First-principles data

CaGe4In3 [#13]
functional: r2SCAN
V/N: 25 Å3/atom

Au7CSn2 [#2]
functional: r2SCAN
V/N: 19 Å3/atom

AlCr4LiO6 [#21], element: Cr
functional: PBEsol+U+V
mean U_LR: 6.68 eV
average metal–ligand intersite Hubbard V from linear response: 0.87 eV
d-orbital contribution to the valence band maximum from PBEsol+U+V: 42 %

Rb5K4Pt2C4I5 [C2]
functional: AMSET (on r²SCAN's bands)
electron mobility in the cell: 11.6 cm² V⁻¹ s⁻¹
μ_h in the photovoltaic cell: 8.3 cm² V⁻¹ s⁻¹

VP2O7 [P21]
functional: r²SCAN+U
rigidity modulus: 42 GPa
modulus of elasticity: 105 GPa

Ga3PtZr4 [#44]
functional: r2SCAN
E_form: -0.8 eV/atom

Ba3O16Y8Zn [#115]
functional: r2SCAN
theoretical band gap E_g: 4.0 eV

La5Rh3Se2 [#164]
functional: r2SCAN
V/N: 27 Å3/atom

AlTi3N5 [P63/mmc]
functional: r2SCAN
net spin moment: 0.0 μB per atom

Ga2InMn12V9 [#139]
functional: r2SCAN
net spin moment: 0.5 μB per atom

HgO9W3 [#185]
functional: HSE06
net spin moment: 0.0 μB per atom

LiNi2O5P [#109]
functional: r²SCAN+U
D_calc: 4.27 g/cm3
energy relative to competing phases: 138 meV per atom

CoRu [Pmma]
functional: r2SCAN
net spin moment: 0.0 μB per atom

CdLu6O12Sn [#54]
functional: HSE06
D_calc: 8.85 g/cm3
energy relative to competing phases: 17 meV per atom

C5Re4Ta [#38]
functional: the RPA on the bulk modulus (on r²SCAN's orbitals)
RPA bulk modulus: 398 GPa

As2MgSi [#33]
functional: r²SCAN+rVV10
bulk elastic modulus: 67 GPa

Y10TiB16O3 [P-3m1]
functional: r2SCAN
rigidity modulus: 150 GPa
modulus of elasticity: 349 GPa

WBeC [Pnma]
functional: r2SCAN
rigidity modulus: 150 GPa
modulus of elasticity: 385 GPa

CuFe2Sb2Ti2 [#160]
functional: r2SCAN
rigidity modulus: 42 GPa
modulus of elasticity: 113 GPa

BeCd2O3 [#29]
functional: PET-MAD, harmonic, on a structure that the potential relaxed and DFT didn't
lowest zone-center optical phonon frequency (MLIP, imaginary shown as negative): 26 cm^-1
MLIP highest zone-center phonon frequency without the non-analytical correction: 967 cm^-1
lowest phonon frequency at cell-doubling wavevectors from a machine-learning potential (negative if imaginary): 13 cm^-1
frequency of the most unstable phonon mode with a machine-learned interatomic potential (negative, or 0 if all modes are stable): 0 cm^-1
highest phonon wavenumber calculated with a machine-learning force field: 995 cm^-1
average phonon frequency from a machine-learning interatomic potential: 356 cm^-1

HfSb [#198], (100) facet
functional: r2SCAN
specific surface energy: 1.1 J/m²

MoO4Sb [#113]
functional: r²SCAN+U
D_calc: 6.51 g/cm3
energy relative to competing phases: -5 meV per atom

Li5P3V [#44], double counting: fixed, bands: r2scan, kelvin: 600
functional: r²SCAN+DMFT at 600 K with a fixed double counting
magnetic-ion share of the DMFT DOS at the gap edge where that share is smaller (0 if gapless or if a wide band sets the gap): 0.00 %

K3SnOF5 [P21], (011) surface
functional: r2SCAN
specific surface energy: 0.3 J/m²

In2Pt2Te5 [#139]
functional: r²SCAN+rVV10
E_form: -0.1 eV/atom

Al18Cu5GaLa6 [#99]
functional: r2SCAN
D_calc: 4.78 g/cm3
energy relative to competing phases: 8 meV per atom
E_coh: 4.20 eV/atom
total DOS at the Fermi energy: 0.23 per eV per atom

BaGa2MoS6 [Pc]
functional: r2SCAN
net spin moment: 0.0 μB per atom

N2TiZn [#26]
functional: r2SCAN
V/N: 12 Å3/atom

AsIrO5 [#2]
functional: r²SCAN+rVV10
D_calc: 8.30 g/cm3
energy relative to competing phases: 148 meV per atom
E_coh: 4.47 eV/atom
total DOS at the Fermi energy: 0.17 per eV per atom

Mn4Ni2Pt2B [P4/mmm]
functional: r2SCAN
remark: not an altermagnet
current spin polarization along the optimal direction: 0.00 %
maximum altermagnetic spin splitting: 0.00 eV
average altermagnetic (AM) splitting of opposite-spin bands: 0.000 eV

AsB3O6 [#146]
functional: the RPA on formation and cohesion (on r²SCAN's orbitals)
atomisation energy per atom within the random phase approximation (RPA): 5.70 eV/atom

Fe6GaAl5 [Cmmm]
functional: r2SCAN
E_form: -0.2 eV/atom